Heusler LuAu₂In, structure optimized with r2SCAN / r2SCAN / specific Sharvin conductance, (001) plane: 0.670 ×10¹⁵ S/m² / specific Sharvin conductance, (110) plane: 0.677 ×10¹⁵ S/m² / specific Sharvin conductance, (111) plane: 0.716 ×10¹⁵ S/m²
bare Co(0001), Cl atom (in ClMoO2; bonded to Mo, and to Co of the surface) of reacted MoO2Cl2 (split into ClMoO2 (on Co) and Cl (on Co)), coverage 1.19 per nm² / r2SCAN+rVV10 (remark: other products may be lower) / chlorine–molybdenum bond length: 2.33 Å / Cl–Co(surf) bond length: 2.50 Å / Δz above the uppermost heavy atom of the adsorbate-free surface: 2.6 Å
gas-phase negative ion formation via e⁻ + BrF₃ → BrF₂⁻ + F / CCSD(T)//ωB97X-D3(BJ) (remark: not checked against measurements) / thermodynamic energy threshold E_thr at 0 K: -2.20 eV
Mo(110) with half a monolayer of O adsorbed at three-fold hollows in a (2×1) pattern, surface Mo atom (bonded to 2 O, H and 10 Mo; 1.1 Å below the adsorbate-free surface's top heavy atom) beside the adsorbed product of the step NH3 → NH2* + H* (NH3 dissociates at a bond to H), surface concentration Γ = 0.89 nm⁻² / PBEsol ΔSCF on r2SCAN+rVV10 geometries (remark: the product may have lower forms) / EB(Mo 3d5/2) (EF = 0, calibrated to one experimental line): 228.23 eV / Mo 3d5/2 core-level shift with respect to the substrate line: 0.34 eV
O vacancy decorated with 2 F atoms near the amorphous Al₂O₃/amorphous InGaZn₄O₇ interface, at a depth of 0.4 Å in amorphous Al₂O₃ from interface 2 / HSE06 (remark: one site in one model; a nearby site is lower; a lower state of another sort isn't counted; includes a wider rearrangement of the stack; an unsure charge correction; a lower structure may be missing; not checked against measurements) / reaction energy for defect passivation using F₂ molecules as source or sink of atoms, Fermi level at the middle of the amorphous InGaZn₄O₇ band gap (exothermic negative): -5.25 eV / energy of the passivation reaction with 2 HF that releases H₂ (negative = exothermic), EF at midgap of amorphous InGaZn₄O₇: 0.56 eV
clean NiSi(010) surface (indexed in Pnma with b as the shortest axis), S atom (bonded to 2 H, and to 2 Ni of the surface) of intact adsorbed H2S, surface concentration Γ = 0.89 nm⁻² / r2SCAN ΔSCF on r2SCAN+rVV10 geometries (remark: not checked against measurements; the thin slab distorts; the surface is metastable, as it has a lower form; at best metastable, as a reacted form is lower; a bond of the surface opens) / S 2p3/2 chemical shift from sulfur bonded to 2 H in the free H₂S molecule, vacuum-referenced by adding the adsorbate-free surface's work function: -1.10 eV / initial-state S 2p3/2 binding energy shift (vs. S bound to 2 H in gaseous H₂S, work function of the adsorbate-free surface added): 2.53 eV / screening contribution to the S 2p3/2 binding energy shift with respect to S bound to 2 H in gaseous H₂S, with the work function of the adsorbate-free surface added: -3.63 eV
3C-SiC in F4̄3m, cubic, potassium at the carbon position (K(C)), charge state +3, free-carrier scattering neglected, defect concentration 1 × 10²⁰ cm⁻³ / PBEsol (partly with r2SCAN force constants) + T-matrix and Boltzmann transport (remark: the same calculation in r2SCAN missed its lab check on dopants that give free carriers; the defect's scattering is probably a little low; may not be converged in the phonon mesh; from a small supercell, whose images affect the defect strongly) / lattice thermal conductivity reduction at 300 K: 61 % / increase in thermal resistivity at 300 K: 3.2 m K/kW
zinc-blende Si₀.₅Ge₀.₅, vacancy–hydrogen complex (V(Si)–Hᵢ), atomically ordered alloy, global-minimum geometry for each charge state q / HSE06 (remark: it may have changed its form; not checked against measurements) / formation energy at -1% strain under [110] uniaxial stress relative to the unstrained crystal, charge state +1, energetically most favourable orientation, Fermi level at the valence band maximum: -33 meV
gas-phase reaction Hf(NMe2)3(OPh) → Hf(NMe2)3 + OPh / PBE0-D3(BJ) / reactant Hf-O distance to the leaving group: 1.966 Å / total Wiberg-Mayer bond order to the leaving ligand: 0.82 / relaxed force constant (1/compliance constant) of the scissile bond: 294 N/m / Σq_Bader over the atoms of the leaving ligand, reactant state: -0.72 e / De (frozen fragment geometries): 472 kJ/mol
shorted capacitor of wurtzite Al0.67Sc0.33N (0001) on Pt(111) and under Ti-ended TiN(111), 8 cation planes thick, ordered alloy with zigzag chains of the rarer cation, fcc Pt and rock-salt TiN strained to fit the film, abrupt single-domain model, polarized away from the top interface, planes counted from the interface that the polarization points away from / r2SCAN+rVV10 (remark: not checked against measurements; the top electrode is strained by up to 5.6%) / out-of-plane polar cation–anion displacement in cation layer 7: 0.55 Å / out-of-plane polar cation–anion displacement in cation layer 8: 0.60 Å
α-cristobalite SiO₂(101) surface with 2.4 trimethylsiloxy groups/nm² and 2.4 OH/nm², etch step (*O)Si(CH3)3 + HF(g) → (*O)SiF(CH3)2 + CH4(g) (HF replacing CH3), lateral cell area of 1.63 nm² / ωB97M-V//r2SCAN+rVV10 with a CCSD(T) cluster correction (remark: not checked against measurements) / ΔE_ads before reaction (negative if bound): -0.35 eV / reaction energy ΔE = E(separated products) − E(separated reactants): -1.74 eV / energy of reaction from the isolated reactants to the adsorbed products, without desorption: -1.92 eV
reaction TeH(SH)(g) → TeH(g) + SH(g) / B2GP-PLYP-D3(BJ)//ωB97X-D3(BJ) (remark: not checked against measurements) / bond cleavage energy at 0 K: 2.06 eV